Task: estimate the HSE06+D3(BJ) result for In substituting for Bi (6-fold site) in laitakarite (Bi4Se3) [R-3m] (1 in 16) (remark: doubtful: it includes the strain energy of another functional's geometry).
Answer: ΔE_sub -0.3 eV

Q: What does rev-vdW-DF2 give for a Hf_V center in tetragonal scheelite bismuth vanadium tetraoxide (1 in every 4 substituted) (remark: doubtful: it includes the strain energy of another functional's geometry)?
A: The ΔE_sub is -0.9 eV.